We ran r2SCAN+rVV10 on β-Ag3O4V and found that its calculated bandgap is 0.78 eV. When InGeSe (R-3m) is calculated with r2SCAN+rVV10, the ρ is 5.40 g/cm³, the energy above the convex hull of competing phases is 6 meV atom⁻¹ and the cohesive energy (E_coh) is 3.56 eV atom⁻¹. We ran r²SCAN on T2-phase B2GeTa5 and found that its cell volume per atom is 14.2 A^3/atom. When ordered CdTe0.2S0.8 (I-4m2, tetragonal) is calculated with r²SCAN, the calculated Kane energy EP of the lowest direct interband transition is 2.99 eV. When Cr3GaN (P-4m2, tetragonal) is calculated with r²SCAN, the net spin moment is 0.00 μ_B/atom. We ran r²SCAN on Ge3Ti3V2 (P6_3/mcm, hexagonal) and found that its largest atom-resolved magnetic moment is 1.10 Bohr magnetons, its μ0M is 0.00 T, its magnitude of the spin polarization at the Fermi level is 0.00 % and its FM stabilisation energy against the most favourable competing order is -51 meV per magnetic atom. We ran HSE06 with spin-orbit coupling where it matters, over all directions on HgS4SnTl2 (I-42m, tetragonal) and found that its electron effective mass m* is 0.53 m0. When AsMgPSn (I2_12_12_1, orthorhombic) is calculated with AMSET without the carriers' screening of phonons (r2SCAN's bands fitted to HSE06's, with spin-orbit coupling), the AMSET thermopower at n = 10¹⁹ cm⁻³ and T = 900 K is -233 uV/K, the electron POP scattering rate at 900 K (undoped crystal) is 50.6 per ps, the POP share of the total electron scattering rate at 900 K (pure crystal) is 93 % and the electron conductivity σn at 900 K (10¹⁹ electrons/cm³, AMSET) is 166 S/cm.